DFT results

The reaction O-H* + Ru(EtCp)(dmpd) → O-Ru(EtCp)* + Hdmpd (Ru(EtCp)(dmpd) = (2,4-dimethylpentadienyl)(ethylcyclopentadienyl)ruthenium) at a full inhibitor layer of acetic acid (bound by AcOH + OH* → C2H3O2* + H2O; 3.4 per nm²) on amorphous SiO2 with 4.1 OH/nm² (1.45 nm² slab cell, gas phase at 10 Pa) was studied in transition-state theory on optB88-vdW//r2SCAN+rVV10 (remark: not checked against measurements; one patch of a glass that a learned potential made; the slab has a lower form; with estimated vibrations), where its decadic logarithm of the rate constant for release of the gaseous product from the surface in s⁻¹ at 250 °C equals 13.0.